First-principles data

Compound; Functional; Remark; Barrier height Φ_Bn [eV]; Barrier height Φ_Bp [eV]
MoSi2(110) (I4/mmm) on top of SrBi2Ta2O9(100) (Cmc21); r2SCAN+rVV10 with HSE06 band edges; this method failed a lab check: a barrier's change between two metals on one substrate; 0.235; 3.50
In/InAs(100) metal-semiconductor junction; r2SCAN with HSE06 band edges; "this method failed a lab check: a barrier's change between two contacts on one III–V crystal; this method failed a lab check: a barrier's change between two nitrides or other such compounds on Si or Ge"; -0.329; 0.578